Crystal	Space group	Method	Width of the fully spin-polarized energy window below the VBM [eV]	Opposite-spin CBM relative to the overall CBM [eV]
CaFe3Ti4O12	Im-3	r2SCAN+U	0.27	0.05
CsK2CrO4	I-42m	r2SCAN+U	2.39	0.86
Ni2Mn3Nb(PO4)6	P1	r2SCAN+U	0.35	0.11
Mg2Cr2O7	C2/m	r2SCAN+U	1.31	1.28
Ca3Cr2Ti3O12	Ia-3d	r2SCAN+U	0.04	0.04
Ca2ZrVO6	P21/c	r2SCAN+U	1.64	0.68
Na2CeScCl8	P2/m	r2SCAN+U	1.65	0.36
EuZr(BO3)2	R-3	r2SCAN	4.50	0.11
Ba2AgNi3F12	C2/m	r2SCAN+U	0.06	3.72
TmCuB5O10	Ibam	r2SCAN+U	0.15	3.02
Ba6Co7F26	Cm	r2SCAN+U	0.05	0.28
RaCrF6	C2/m	r2SCAN+U	1.27	1.49
RbNpSe2	R-3m	r2SCAN+rVV10	1.83	0.48
CsMgCrCl6	P312	r2SCAN+U+rVV10	0.36	1.29
Fr3MoCl6	P-31c	r2SCAN+U+rVV10	0.87	0.38
RbK2PdF6	P21/c	r2SCAN	1.17	0.54
NaCe(CO3)2	Pmc21	r2SCAN+U	1.84	0.86
CsPa2Cl8	P-1	r2SCAN+rVV10	3.82	0.85
Rb2CoPu3O12	P-1	r2SCAN+U	0.22	0.20
Fe5O3F7	C2	r2SCAN+U	1.13	0.23
Cs3La2CeTe6	C2/m	r2SCAN+rVV10	0.79	0.07
FrEuO2	P63/mmc	r2SCAN	1.22	2.20
Cs2NaPuCl6	I4/m	r2SCAN+U	1.87	1.68
Ba4NpSe6	R-3c	r2SCAN+rVV10	0.40	0.74